First-principles data

AgPd2Zn6 (10-10) (space group P-62m), 19.2 Å film
functional: SevenNet-0 (machine-learned potential)
γ_surf: 0.96 J/m²

Br2Sr2Te (11-20) (space group P-3m1), 4.7 Å film
functional: PBEsol
γ_surf: 0.36 J/m²

HfS4Ti (100) (space group P21), 5.8 Å film
functional: HSE06
γ_surf: 0.24 J/m²

CN3Nb3Ti (11-20) (space group R3m), 7.7 Å film
functional: PET-MAD-S 1.6 (machine-learned potential)
γ_surf: 2.72 J/m²

alpha-BW (100) (space group I41/amd), 7.8 Å film
functional: optB88-vdW
remark: doubtful: it includes the strain energy of another functional's geometry
γ_surf: 3.77 J/m²

Ag3AuIn (11-20) (space group R3m), 8.9 Å film
functional: r2SCAN
γ_surf: 0.76 J/m²

CdS2SeZn2 (11-20) (space group R3m), 5.9 Å film
functional: r2SCAN
γ_surf: 0.38 J/m²

BrClPb (110) (space group Pnma), 3.9 Å film
functional: rev-vdW-DF2
remark: doubtful: it includes the strain energy of another functional's geometry
γ_surf: 0.27 J/m²

Mn2Co2SiGe (space group P-6m2), (11-20) surface, 4.0 Å film
functional: SevenNet-0 (machine-learned potential)
γ_surf: 1.68 J/m²

InScYZn (110) (space group F-43m), 10.0 Å film
functional: LDA
remark: doubtful: it includes the strain energy of another functional's geometry
γ_surf: 1.29 J/m²

BaHfSe3 (010) (space group Cmcm), 10.7 Å film
functional: optB88-vdW
remark: doubtful: it includes the strain energy of another functional's geometry
γ_surf: 0.38 J/m²

AsGeNSr2 (010) (space group P21/m), 3.9 Å film
functional: LDA
remark: doubtful: it includes the strain energy of another functional's geometry
γ_surf: 0.67 J/m²

NbW4 (110) (space group C2/m), 12.7 Å film
functional: r2SCAN
γ_surf: 3.70 J/m²

Pd2Cu3Ga8 (space group Cmmm), (010) surface, 18.4 Å film
functional: r2SCAN
γ_surf: 1.14 J/m²

CrMo4W4 (110) (space group Fmmm), 8.0 Å film
functional: HSE06
remark: doubtful: it includes the strain energy of another functional's geometry
γ_surf: 3.75 J/m²

MoNb3W2 (110) (space group P4mm), 6.8 Å film
functional: HSE12+SOC
remark: doubtful: it includes the strain energy of another functional's geometry
γ_surf: 3.17 J/m²

Ni4AgS8 (space group F-43m), (001) surface, 14.4 Å film
functional: MS-B86bl
remark: doubtful: it includes the strain energy of another functional's geometry
γ_surf: 0.18 J/m²

Sr4Cu2Al3 (space group C2/m), (110) surface, 11.7 Å film
functional: HSE06
remark: doubtful: it includes the strain energy of another functional's geometry
γ_surf: 0.70 J/m²

BaBiFMg (100) (space group P4/nmm), 9.3 Å film
functional: PBEsol
γ_surf: 0.60 J/m²

TiW8 (110) (space group I4/mmm), 20.1 Å film
functional: SevenNet-0 (machine-learned potential)
γ_surf: 2.97 J/m²

NaO3 (010) (space group Imm2), 16.2 Å film
functional: HSE03
remark: doubtful: it includes the strain energy of another functional's geometry
γ_surf: 0.52 J/m²

Ba4I5Sb (010) (space group C2/m), 10.1 Å film
functional: optPBE-vdW
remark: doubtful: it includes the strain energy of another functional's geometry
γ_surf: 0.39 J/m²

CaRbSb (100) (space group P4/nmm), 16.0 Å film
functional: PBEsol
γ_surf: 0.45 J/m²

Al2O3 (100) (space group Cmc21), 19.4 Å film
functional: PBEsol
γ_surf: 1.73 J/m²
lab value: Al2O3 (phase not stated): mean surface energy 0.905 J/m² (face)